r²SCAN+rVV10 gives the band of the Si-O stretch of OH bonded to Si (mixed with the motion of the slab's own bonds; the higher in wavenumber of 2 such; 2 modes per cell) at the reacting site after the step O-Hf(C5H5)(OH)2* + H2O → O-Hf(OH)3* + CpH (earlier: HfCp(NMe2)3 binds at O-H and loses NMe2 as HNMe2, then H2O replaces the grafted group's NMe2 with OH, releasing HNMe2 (twice)) on alpha-cristobalite SiO2 (101) surface carrying 4.9 × 10¹⁴ single silanols/cm² (1.6 nm² cell) (remark: not checked against measurements; the product may have lower forms) an infrared intensity I⊥ (per cell, field perpendicular to the surface plane) of 91 km/mol. r2SCAN gives the Si_Mo–F_Mo pair (with F off-center) in molybdenum (space group Im-3m, cubic) (108-site supercell, 2.65 Å apart, on lattice sites 2.73 Å apart, sharing no host neighbours, F beside 4 Mo) an excess relaxation volume of the pair over the two separated defects combined of 0.7 Å3, a greatest distance moved by a host atom of 0.08 angstrom, a q_Bader(Si) of -0.50 e, a shortest silicon-molybdenum distance of 2.60 angstrom, an offset Δr(Si) from the lattice site of 0.22 angstrom and a q_Bader(F) of -0.79 e. r²SCAN-D4/SMD//B3LYP-D4 with 12 explicit outer waters gives the aqueous equilibrium [Zr(OH)2(H2O)6]²⁺ + C6H6O3 ⇌ [Zr(C6H5O3)(OH)(H2O)4]²⁺ + 3 H2O (ligand, in any protonation state: maltolate) (remark: not checked against measurements, and ωB97M-V/SMD's mean absolute error on binding constants is 2.5 log units) a log10 equilibrium constant (25 °C) of 8.4. r²SCAN-D4//ωB97X-D3(BJ) gives the tert-butyl-cation channel of electron-impact ionization of gaseous Sc(tBu)Cl2, e⁻ + Sc(tBu)Cl2 → ScCl2 + (CH3)3C⁺ + 2 e⁻ (remark: not checked against measurements) a thermochemical threshold Eth(0 K) of 9.31 eV.